Calculated properties

tetragonal Cd3GaS4Cl [I-4] was studied in r2SCAN+rVV10, where its formation energy equals -0.9 eV/atom. trigonal Ba5Hf12N18 [P-31m] was studied in r2SCAN meta-GGA, where its formation energy equals -1.7 eV/atom. tetragonal AgMo2O7 [P-421m] was studied in r2SCAN+U, where its formation energy equals -1.5 eV/atom. monoclinic K4Hg3MoS8 [P2] was studied in r2SCAN+rVV10, where its formation energy equals -0.8 eV/atom. Within r2SCAN meta-GGA, Ca5Pd24Ag3 [Cmm2] is found to have a formation energy of -0.3 eV/atom. Within r2SCAN+U, Na3Ni2SbO6 [C2/m] is found to have a formation energy of -1.7 eV/atom. tetragonal Cu(NO3)2 (copper dinitrate) [I41/a] was studied in r2SCAN+U, where its formation energy equals -0.4 eV/atom. Experimentally, Cu(NO3)2 (phase not stated) has a formation enthalpy of -73.4 kcal/mol (298 K). rhombohedral In2Zr6C3S6 [R-3] was studied in r2SCAN meta-GGA, where its formation energy equals -1.3 eV/atom. cubic ScNiAs [F-43m] was studied in r2SCANh, where its formation energy equals -1.1 eV/atom. rhombohedral GaS (gallium monosulfide) [R-3m] was studied in r2SCAN meta-GGA, where its formation energy equals -0.8 eV/atom. Experiment gives GaS (P63/mmc) a formation enthalpy of -194.1 kJ/mol (298 K). rhombohedral La3SnO6 [R-3] was studied in r2SCAN meta-GGA, where its formation energy equals -3.1 eV/atom. Within r2SCAN meta-GGA, hexagonal MgAl3 [P63/mmc] is found to have a formation energy of 0.0 eV/atom.